Pca2₁ HfO₂ with 6.25% Si on the cation sites, (111) layer strained biaxially by 0%, random alloy modelled by a single Hf₃₀Si₂O₆₄ SQS, no domain walls, long axis as 1 and polarization direction as 3, fluorite taken as the nonpolar reference / PBEsol (remark: not checked against measurements) / piezoelectric constant d33,f of a clamped film (along its normal) -1.77 pm/V
wurtzite-type ZnO with beryllium substituted on 25% of the cation sites, (0001)-oriented film at +1% biaxial strain, single Zn₃₆Be₁₂O₄₈ special quasirandom structure, monodomain / r2SCAN+rVV10 (remark: this method missed its lab check) / piezoelectric constant d33,f of a clamped film (along its normal) 5.65 pm/V
Pca2₁ HfO₂ with 18.8% Sn on the cation sites, fully relaxed (zero stress), one Hf₂₆Sn₆O₆₄ SQS realization, single ferroelectric domain, Voigt axes 1 ∥ long lattice vector and 3 ∥ P counted from fluorite / r²SCAN (remark: not checked against measurements) / piezoelectric constant d33,f of a clamped film (along c) -7.14 pm/V
polar orthorhombic (Pca2_1) HfO₂, W on 12.5% of cation sites, compensating cation vacancies on 6.25% of cation sites, fully relaxed (zero stress), one Hf₂₆W₄O₆₄ SQS realization, single ferroelectric domain, Voigt axes 1 ∥ long lattice vector and 3 ∥ P counted from fluorite / PBEsol (remark: not checked against measurements) / piezoelectric constant d33,f of a clamped film (along c) -5.39 pm/V
polar orthorhombic (Pca21) ZrO2 with Zn on 3.12% of the cation sites and compensating vacancies on 1.56% of the O sites, (001) film at 0% biaxial strain, one quasi-random Zr31ZnO63 cell, single domain, axis 1 the long one and 3 along the polarization as counted from fluorite / LDA (remark: not checked against measurements) / piezoelectric constant d33,f of a clamped film (along its normal) -4.53 pm/V
wurtzite-type Al₀.₇₅Sc₀.₂₅N with lanthanum substituted on 16.7% of the cation sites, (0001)-oriented film at +3% biaxial strain, single Al₂₈Sc₁₂La₈N₄₈ special quasirandom structure, monodomain / r²SCAN (remark: the same calculation in r2SCAN+rVV10 missed its lab check) / piezoelectric constant d33,f of a clamped film (along its normal) 13.97 pm/V
Pca2₁ Hf₀.₅Zr₀.₅O₂ with 6.25% Ti on the cation sites, (001) layer strained biaxially by -1%, random alloy modelled by a single Hf₁₅Zr₁₅Ti₂O₆₄ SQS, no domain walls, long axis as 1 and polarization direction as 3, fluorite taken as the nonpolar reference / PBEsol (remark: not checked against measurements) / piezoelectric constant d33,f of a clamped film (along its normal) -3.10 pm/V
wurtzite-type Al₀.₆₇Sc₀.₃₃N with boron substituted on 16.7% of the cation sites, (0001)-oriented film at -3% biaxial strain, single Al₂₄Sc₁₆B₈N₄₈ special quasirandom structure, monodomain / LDA (remark: the same calculation in r2SCAN+rVV10 missed its lab check) / piezoelectric constant d33,f of a clamped film (along its normal) 6.71 pm/V
polar orthorhombic (Pca21) HfO2 with Al on 6.25% of the cation sites and compensating vacancies on 1.56% of the O sites, (001) film at -1% biaxial strain, one quasi-random Hf30Al2O63 cell, single domain, axis 1 the long one and 3 along the polarization as counted from fluorite / LDA (remark: not checked against measurements) / piezoelectric constant d33,f of a clamped film (along its normal) -1.82 pm/V
polar orthorhombic (Pca21) HfO2 with Ti on 12.5% of the cation sites, (001) film at 0% biaxial strain, one quasi-random Hf28Ti4O64 cell, single domain, axis 1 the long one and 3 along the polarization as counted from fluorite / r²SCAN (remark: not checked against measurements) / piezoelectric constant d33,f of a clamped film (along its normal) -5.80 pm/V
polar orthorhombic (Pca21) ZrO2 with In on 6.25% of the cation sites and compensating vacancies on 1.56% of the O sites, (001) film at 0% biaxial strain, one quasi-random Zr30In2O63 cell, single domain, axis 1 the long one and 3 along the polarization as counted from fluorite / PBEsol (remark: not checked against measurements) / piezoelectric constant d33,f of a clamped film (along its normal) -3.54 pm/V
polar orthorhombic (Pca21) ZrO2 with Mg on 3.12% of the cation sites and compensating vacancies on 1.56% of the O sites, (111) film at +3% biaxial strain, one quasi-random Zr31MgO63 cell, single domain, axis 1 the long one and 3 along the polarization as counted from fluorite / LDA (remark: not checked against measurements; the polar phase is strongly distorted) / piezoelectric constant d33,f of a clamped film (along its normal) 7.52 pm/V
Zn and Si co-doped wurtzite AlN (16.7% and 16.7% of cation sites, respectively), (0001)-oriented film at -1% biaxial strain, single Al₃₂Zn₈Si₈N₄₈ special quasirandom structure, monodomain / r²SCAN (remark: the same calculation in r2SCAN+rVV10 missed its lab check) / piezoelectric constant d33,f of a clamped film (along its normal) 2.38 pm/V
polar orthorhombic Hf₀.₅Zr₀.₅O₂ (space group 29) with cation-site Al at 6.25% and compensating O vacancies on 1.56% of the O sublattice, (001) layer strained biaxially by 0%, random alloy modelled by a single Hf₁₅Zr₁₅Al₂O₆₃ SQS, no domain walls, long axis as 1 and polarization direction as 3, fluorite taken as the nonpolar reference / r2SCAN+rVV10 (remark: not checked against measurements) / piezoelectric constant d33,f of a clamped film (along its normal) -3.72 pm/V
wurtzite-type AlN with lutetium substituted on 16.7% of the cation sites, (0001)-oriented film at +1% biaxial strain, single Al₄₀Lu₈N₄₈ special quasirandom structure, monodomain / r2SCAN+rVV10 (remark: this method missed its lab check) / piezoelectric constant d33,f of a clamped film (along its normal) 7.78 pm/V
wurtzite-type GaN with lutetium substituted on 33.3% of the cation sites, (0001)-oriented film at +3% biaxial strain, single Ga₃₂Lu₁₆N₄₈ special quasirandom structure, monodomain / PBEsol (remark: the same calculation in r2SCAN+rVV10 missed its lab check) / piezoelectric constant d33,f of a clamped film (along its normal) 14.63 pm/V
wurtzite-type GaN with indium substituted on 33.3% of the cation sites, (0001)-oriented film at 0% biaxial strain, single Ga₃₂In₁₆N₄₈ special quasirandom structure, monodomain / r²SCAN (remark: the same calculation in r2SCAN+rVV10 missed its lab check) / piezoelectric constant d33,f of a clamped film (along its normal) 2.82 pm/V
Ca and Ti co-doped wurtzite GaN (16.7% and 16.7% of cation sites, respectively), (0001)-oriented film at -2% biaxial strain, single Ga₃₂Ca₈Ti₈N₄₈ special quasirandom structure, monodomain / r²SCAN (remark: the same calculation in r2SCAN+rVV10 missed its lab check) / piezoelectric constant d33,f of a clamped film (along its normal) 2.41 pm/V
wurtzite-type GaN with lutetium substituted on 16.7% of the cation sites, (0001)-oriented film at +1% biaxial strain, single Ga₄₀Lu₈N₄₈ special quasirandom structure, monodomain / r²SCAN (remark: the same calculation in r2SCAN+rVV10 missed its lab check) / piezoelectric constant d33,f of a clamped film (along its normal) 5.12 pm/V
polar orthorhombic Hf₀.₅Zr₀.₅O₂ (space group 29) with cation-site Y at 6.25% and compensating O vacancies on 1.56% of the O sublattice, (111) layer strained biaxially by +3%, random alloy modelled by a single Hf₁₅Zr₁₅Y₂O₆₃ SQS, no domain walls, long axis as 1 and polarization direction as 3, fluorite taken as the nonpolar reference / LDA (remark: not checked against measurements) / piezoelectric constant d33,f of a clamped film (along its normal) 2.90 pm/V
wurtzite-type AlN with scandium substituted on 16.7% of the cation sites, (0001)-oriented film at -1% biaxial strain, single Al₄₀Sc₈N₄₈ special quasirandom structure, monodomain / LDA (remark: not checked against measurements) / piezoelectric constant d33,f of a clamped film (along its normal) 6.30 pm/V
polar orthorhombic (Pca21) HfO2, (001) film at -1% biaxial strain, single domain, axis 1 the long one and 3 along the polarization as counted from fluorite / r2SCAN+rVV10 (remark: not checked against measurements) / piezoelectric constant d33,f of a clamped film (along its normal) -2.62 pm/V
wurtzite-type Al₀.₆₇Sc₀.₃₃N with lanthanum substituted on 16.7% of the cation sites, (0001)-oriented film at 0% biaxial strain, single Al₂₄Sc₁₆La₈N₄₈ special quasirandom structure, monodomain / PBEsol (remark: the same calculation in r2SCAN+rVV10 missed its lab check) / piezoelectric constant d33,f of a clamped film (along its normal) 12.61 pm/V
polar orthorhombic ZrO₂ (space group 29) with cation-site Sr at 3.12% and compensating O vacancies on 1.56% of the O sublattice, (111) layer strained biaxially by -2%, random alloy modelled by a single Zr₃₁SrO₆₃ SQS, no domain walls, long axis as 1 and polarization direction as 3, fluorite taken as the nonpolar reference / PBEsol (remark: not checked against measurements) / piezoelectric constant d33,f of a clamped film (along its normal) -4.75 pm/V
polar orthorhombic ZrO₂ (space group 29) with cation-site Ga at 6.25% and compensating O vacancies on 1.56% of the O sublattice, (111) layer strained biaxially by +1%, random alloy modelled by a single Zr₃₀Ga₂O₆₃ SQS, no domain walls, long axis as 1 and polarization direction as 3, fluorite taken as the nonpolar reference / LDA (remark: not checked against measurements) / piezoelectric constant d33,f of a clamped film (along its normal) 0.27 pm/V
polar orthorhombic Hf₀.₅Zr₀.₅O₂ (space group 29) with cation-site Er at 6.25% and compensating O vacancies on 1.56% of the O sublattice, (001) layer strained biaxially by 0%, random alloy modelled by a single Hf₁₅Zr₁₅Er₂O₆₃ SQS, no domain walls, long axis as 1 and polarization direction as 3, fluorite taken as the nonpolar reference / LDA (remark: not checked against measurements) / piezoelectric constant d33,f of a clamped film (along its normal) -3.95 pm/V
polar orthorhombic Hf₀.₅Zr₀.₅O₂ (space group 29) with cation-site Sr at 3.12% and compensating O vacancies on 1.56% of the O sublattice, (001) layer strained biaxially by +1%, random alloy modelled by a single Zr₁₆Hf₁₅SrO₆₃ SQS, no domain walls, long axis as 1 and polarization direction as 3, fluorite taken as the nonpolar reference / r2SCAN+rVV10 (remark: not checked against measurements) / piezoelectric constant d33,f of a clamped film (along its normal) -4.97 pm/V
polar orthorhombic (Pca21) HfO2 with Ba on 3.12% of the cation sites and compensating vacancies on 1.56% of the O sites, (111) film at -2% biaxial strain, one quasi-random Hf31BaO63 cell, single domain, axis 1 the long one and 3 along the polarization as counted from fluorite / r2SCAN+rVV10 (remark: not checked against measurements) / piezoelectric constant d33,f of a clamped film (along its normal) -3.17 pm/V
polar orthorhombic (Pca2_1) ZrO₂, V on 12.5% of cation sites, compensating cation vacancies on 3.12% of cation sites, fully relaxed (zero stress), one Zr₂₇V₄O₆₄ SQS realization, single ferroelectric domain, Voigt axes 1 ∥ long lattice vector and 3 ∥ P counted from fluorite / HSE06 (remark: not checked against measurements; the polar phase is strongly distorted) / piezoelectric constant d33,f of a clamped film (along c) -7.54 pm/V
polar orthorhombic HfO₂ (space group 29) with cation-site Ba at 6.25% and compensating O vacancies on 3.12% of the O sublattice, (001) layer strained biaxially by 0%, random alloy modelled by a single Hf₃₀Ba₂O₆₂ SQS, no domain walls, long axis as 1 and polarization direction as 3, fluorite taken as the nonpolar reference / PBEsol (remark: not checked against measurements) / piezoelectric constant d33,f of a clamped film (along its normal) -4.34 pm/V
wurtzite-type ZnO with magnesium substituted on 50% of the cation sites, (0001)-oriented film at 0% biaxial strain, single Zn₂₄Mg₂₄O₄₈ special quasirandom structure, monodomain / LDA (remark: the same calculation in r2SCAN+rVV10 missed its lab check) / piezoelectric constant d33,f of a clamped film (along its normal) 8.31 pm/V
wurtzite AlN with Mg on 8.33% of the cation sites and Ti on 8.33% of the cation sites, (0001) film at +2% biaxial strain, one quasi-random Al40Mg4Ti4N48 cell, single domain / r2SCAN+rVV10 (remark: this method missed its lab check) / piezoelectric constant d33,f of a clamped film (along its normal) 9.41 pm/V